Calculated properties

DFT-r2SCAN predicts that an O atom (bonded to 3 In and 1 Ga at 2.07 to 2.30 Å) in amorphous In-Ga oxide (In:Ga = 2:1) (defect-free, quenched sample 5) (remark: such values missed their lab check; a learned potential made the glass) has a ¹⁷O quadrupolar coupling constant C_Q of 2.72 MHz and an EFG asymmetry parameter η of 0.73.
PBEsol on HSE06 geometries predicts that copper incorporated on the hafnium sublattice in HfSiO₄ (I4₁/amd, tetragonal) (charge +1, spin 2, about C1 symmetry, nucleus: Hf with 8 O at 2.07 to 2.28 Å, 3.88 Å from the atom with the most spin) (remark: a lower, rearranged state exists) has a ∫(ρ↑ − ρ↓) dV over the atom's Voronoi cell of -0.007 electrons.
DFT-r2SCAN predicts that vacancy-mediated sodium diffusion in Mo₂C (Pbcn, orthorhombic) (on the Mo site, paired with a V_Mo, axes a < c < b) has a Bader atomic charge of sodium in the transition-state configuration of 0.77 e, a transition-state sodium magnetic moment of 0 μ_B, a relaxation volume at the saddle point of 1.3 Å^3, a d_min(Na-C) at the TS of 2.21 Å and a d_min(Na-Mo) at the TS of 2.80 Å.
PBEsol + non-self-consistent spin-orbit coupling on rescaled r2SCAN geometries gives a free-standing (001) nanofilm (thickness 2.95 nm) of NbAs (I4₁md, tetragonal) (20-atomic-layer asymmetric slab, ordered H adsorption on the Nb-terminated top side at 8.3 × 10¹⁴ atoms/cm², 300 K, conduction along the low-conductance in-plane <100> axis) (remark: not checked against measurements; functionals differ widely on its moments) a G_ball/W (ΔEF = -0.2 eV) of 11.3 G₀/nm, a G_ball/W (ΔEF = -0.1 eV) of 10.2 G₀/nm, a G_ball/W (ΔEF = +0.1 eV) of 4.79 G₀/nm and a G_ball/W (ΔEF = +0.2 eV) of 4.59 G₀/nm.
ωB97M-V//ωB97X-D3(BJ) predicts that the gas-phase protolysis HfCl4 + CH3CH2OH → Hf(CH3CH2O)Cl3 + HCl (remark: this method missed its lab check on transition metals' reaction enthalpies) has a ΔrH(298 K) of -9.3 kJ mol⁻¹, a ΔG of reaction at 100 °C and 1 bar of -8.6 kJ mol⁻¹, a ΔG of reaction at 200 °C and 1 bar of -7.7 kJ mol⁻¹, a ΔG of reaction at 300 °C and 1 bar of -6.7 kJ mol⁻¹ and a ΔG of reaction at 400 °C and 1 bar of -5.8 kJ mol⁻¹.
transition-state theory with Eckart tunneling on ωB97M-V//ωB97X-D3(BJ) gives the gas-phase protolysis SiH3Br + H2 → SiH4 + HBr (remark: this method missed its lab check on rates) a log10(k∞/k_coll) at 100 °C of -34.0, a log10(k∞/k_coll) at 200 °C of -27.4, a log10(k∞/k_coll) at 300 °C of -23.1 and a log10(k∞/k_coll) at 400 °C of -20.1.
PBEsol on HSE06 geometries gives the tellurium–vacancy pair in Si (charge 0, spin 1, about C3v symmetry, nucleus: Si with 4 Si at 2.36 Å, 3.95 Å from the atom with the most spin, mean of 3 alike) (remark: the ground state is unsure) a ∫(ρ↑ − ρ↓) dV over the atom's Voronoi cell of 0.023 electrons.
HISS gives tantalum incorporated on the aluminum sublattice in alpha-Al₂O₃ (μ_tot(q = -3) = 1 μB, μ_tot(q = -4) = 0 μB, q = -4 in a metastable atomic configuration) (remark: one charge is never the lowest (negative U); such values missed their lab check) a reorganization energy in charge state -3, from the optimized geometry of charge state -4 of 1.28 eV, a Huang–Rhys factor in charge state -3, starting from the geometry of charge state -4 of 25, an energy of the effective phonon mode at charge -3, 1D configuration coordinate for the -3/-4 transition of 42 meV, a reorganization energy in charge state -4, from the optimized geometry of charge state -3 of 1.22 eV, a Huang–Rhys factor in charge state -4, starting from the geometry of charge state -3 of 24 and an energy of the effective phonon mode at charge -4, 1D configuration coordinate for the -3/-4 transition of 41 meV.
DD-r2SCAN + one-dimensional multiphonon theory with HSE06 coupling gives hafnium incorporated on the gallium sublattice complexed with an oxygen vacancy in β-Ga₂O₃ (C2/m, monoclinic) (mean bond lengths 2.00 Å to the 6 O neighbours of the Ga site and 1.87 Å to the 3 Ga neighbours of the O site, net magnetization 1 μB at charge +2 and 0 μB at charge +1, metastable configuration of charge +2) (remark: one charge is never the lowest (negative U); the pair isn't bound at some charges; the host also self-traps holes; the repulsion is overstated; such values missed their lab check badly, and real capture can be far faster) a hole capture cross section by direct multiphonon emission at 300 K for the defect in charge state +1 of 3.2e-22 cm².
RPBE//rev-vdW-DF2 gives the reaction Si2Cl6* → 2 SiCl3* on Si-terminated IrSi(011) (axes b < a < c) precovered with 7.6 Si per nm² (1.57 nm² cell) (remark: only an estimate, as no saddle converged; the clean surface's value is doubtful; it binds differently on the clean surface) a difference in gas-referenced transition-state energy between the covered and clean surfaces (covered − clean) of 0.32 eV.
rev-vdW-DF2 gives Ni(Me-amd)2 adsorbed on Ni/Si-terminated NiSi(111) precovered with 2.6 N(CH3)2 per nm² (1.54 nm² cell, Me-amd: N,N'-dimethylacetamidinate) (remark: the surface itself rearranges; a bond is so stretched that an adsorbate may be little more than its pieces; the layer rearranges into a higher form than its reference, and a lower one may exist) a nearest surface Si distance from adsorbate Ni of 2.15 Å, a d_min(Ni_ads-Ni_surf) of 2.54 Å, a nearest surface Ni distance from adsorbate N of 2.02 Å, a nearest surface Si distance from adsorbate N of 1.87 Å, a longest carbon-nitrogen bond length in the adsorbate of 1.46 Å and a longest carbon-carbon bond length in the adsorbate of 1.51 Å.
r2SCAN+rVV10 predicts that a bilayer of H-MoSeTe (Se-Mo-Te from the bottom) on H-MoSeTe (Te-Mo-Se from the bottom) in AbA CbC stacking (site order: bottom to top, uppercase = anion) (remark: not checked against measurements) has a relative stacking energy (AbA BaB set to zero) of 9.70 meV per unit cell, an interlayer spacing d (between the facing atomic planes) of 3.194 Å, an interlayer shear mode frequency in the rigid-layer approximation of 14.1 cm-1 and a rigid-layer breathing mode frequency of 25.1 cm-1.
DFT-PBEsol gives perovskite SrZrO3 with 1 Y for Zr and 1 F for O in 8 formula units (lowest arrangement found, stress-free, space group P1, pseudocubic axes a ≤ b ≤ c) (remark: not checked against measurements) a lattice parameter along the a axis of 4.108 Å, a length of lattice vector b of 4.110 Å, a cell parameter along the c axis of 4.111 Å, a unit-cell volume per formula unit (V/Z) of 69.40 Å^3, an average cation–anion–cation bond angle between linked octahedra of 153.5 degrees and a max. cell-angle deviation from 90° of 0.7 degrees.
r2SCAN+rVV10 predicts that zinc-blende-type ZnO alloyed with Li and Al at cation fractions of 25% and 25%, respectively (fully relaxed Zn₂₄Li₁₂Al₁₂O₄₈ supercell, one special quasi-random structure) has an effective coordination number of Zn of 3.7, an average length of bonds to Zn of 1.951 Å, an effective coordination number of Al of 3.9, an average length of bonds to Al of 1.777 Å, an effective coordination number of Li of 3.7 and an average length of bonds to Li of 1.925 Å.
r2SCAN on r2SCAN+rVV10 geometries gives a C atom (bonded to 3 H and N; one of 8 alike) of intact adsorbed Hf(NMe2)4 on bare (111) surface of cubic bixbyite In₂O₃ (θ = 0.56 nm⁻²) a Q_Bader of C (ground state) of 0.32 e, a final-state Bader charge of C, including the core-hole charge of -0.78 e, a Bader electrons gained by the adsorbate upon core-hole creation (overestimates the charge transfer) of 0.14 and a spread of initial-state C 1s binding-energy shifts over like sites (maximum minus minimum) of 1.03 eV.
G0W0@ωB97X-D3(BJ)//ωB97X-D3(BJ) gives gaseous WCl5(thf) (name: pentachloro(tetrahydrofuran)tungsten) (remark: not checked against measurements) a negative of the energy of occupied level 7 relative to vacuum, counted from the highest, degenerate levels grouped of 12.4 eV, a negative of the energy of occupied level 8 relative to vacuum, counted from the highest, degenerate levels grouped of 12.8 eV, a negative of the energy of occupied level 9 relative to vacuum, counted from the highest, degenerate levels grouped of 13.0 eV, a negative of the energy of occupied level 10 relative to vacuum, counted from the highest, degenerate levels grouped of 13.1 eV, a negative of the energy of occupied level 11 relative to vacuum, counted from the highest, degenerate levels grouped of 13.2 eV and a negative of the energy of occupied level 12 relative to vacuum, counted from the highest, degenerate levels grouped of 13.2 eV.